Computed values

low quartz (silicon dioxide), As_Si-H_i pair, charge -1, spin 1/2, about C1 symmetry, nucleus: O with 1 H at 0.97 Å and 1 Si at 1.60 Å, 3.01 Å from the atom with the most spin
functional: PBEsol on HSE06 geometries
remark: this charge is never the stable one
¹⁷O A_iso: -5.06 MHz
uniaxial hyperfine constant b of the oxygen-17 nucleus (A∥ = a + 2b): -2.12 MHz
nuclear quadrupole coupling constant of ¹⁷O: -6.86 MHz
spin-up minus spin-down electron count in the atom's Voronoi cell: 0.018 electrons

monoclinic hafnium dioxide, W_Hf, charge +1, spin 1/2, about C1 symmetry, nucleus: O with 1 W at 2.05 Å and 3 Hf at 2.18 to 2.29 Å, 2.05 Å from the atom with the most spin
functional: HSE
¹⁷O A_iso: 0.78 MHz
uniaxial hyperfine constant b of the oxygen-17 nucleus (A∥ = a + 2b): -3.66 MHz
nuclear quadrupole coupling constant of ¹⁷O: -2.38 MHz
asymmetry parameter of the electric-field-gradient (EFG) tensor: 0.82
spin-up minus spin-down electron count in the atom's Voronoi cell: 0.025 electrons
site-projected net spin of p character (PAW sphere): 0.004 electrons